Calculated properties

PBEsol+DMFT gives CdPd5Zn2 [I4/mmm] a calculated band gap of 0.00 eV.

DFT-HSE06 predicts that MnBAsO [No. 26] (under 12 GPa pressure) has a calculated band gap of 0.00 eV.

HSE06+D3(BJ) predicts that C6F4I2 [No. 14] has a calculated band gap of 4.03 eV.

GW (G₀W₀@HSE06) gives SnBr4 [C2/c] (at 8 GPa) a calculated band gap of 4.18 eV.

DFT-HSE06 predicts that Pb2Ba2Sb2O [No. 139] has a calculated band gap of 0.00 eV.

DFT-HSE06 gives AgCuAl2O4 [No. 187] a calculated band gap of 2.48 eV.

HSEsol predicts that C2H8MgN2O4S2 [P21/c] (at 2 GPa) has a calculated band gap of 5.33 eV.

SG4 predicts that Bi2Ba4S [No. 139] (under 3 GPa pressure) has a calculated band gap of 0.32 eV.

DFT-r2SCAN predicts that LiNi4Sb2 [R-3m] has a calculated band gap of 0.00 eV.

HLE17 predicts that Ca2CPNIBr [No. 6] has a calculated band gap of 3.18 eV.

DFT-HSE06 gives ordered BeCd0.5Zn0.5Se2 [No. 121] a calculated band gap of 2.98 eV.

r²SCAN+rVV10 predicts that CuAu2Sc3 [No. 164] has a calculated band gap of 0.00 eV.

DFT-HSE06 gives BiOsSr2O6 [No. 148] (in the Ba2OsBiO6 lattice) a calculated band gap of 1.95 eV.

DFT-HSE06 predicts that SnZnPb2Te4 [No. 10] (in the Pb2CdSnTe4 lattice) has a calculated band gap of 0.00 eV.

DFT-PBEsol predicts that Ni6FeMn [No. 123] (under 2 GPa pressure) has a calculated band gap of 0.00 eV.

DFT-PBEsol predicts that ordered Cs2NaSb0.5P0.5 [No. 187] has a calculated band gap of 0.46 eV.

M11 gives ordered Zn0.5Hg0.5S0.5Se0.5 [No. 156] (under biaxial strain of -3% in the (10-10) plane) a calculated band gap of 5.57 eV.

DFT-PBEsol predicts that SnCu6 [No. 166] ((10-10) biaxial strain, ε∥ = +2.25%, ε⊥ = 0) has a calculated band gap of 0.00 eV.

rev-vdW-DF2 gives Sn3S3Se2Te [No. 156] (under biaxial strain of +1.6% in the (0001) plane) a calculated band gap of 0.00 eV.

DFT-r2SCAN predicts that ZnPd2MnSc4 [No. 166] has a calculated band gap of 0.00 eV.

DFT-r2SCAN predicts that ordered Ge0.75Sn0.25Se0.5Te0.5 [No. 123] has a calculated band gap of 0.00 eV.

DFT-HSE06 gives SnCs2Cl2At2 [No. 139] (under 1 GPa pressure) a calculated band gap of 1.96 eV.

DFT-r2SCAN predicts that Ni2PdRhSi2 [No. 99] (in the RhPdNi2Ge2 lattice) has a calculated band gap of 0.00 eV.

HSE06+D3(BJ) predicts that Pt2TiS2Se4 [No. 164] (under biaxial strain of -2% in the (0001) plane) has a calculated band gap of 0.25 eV.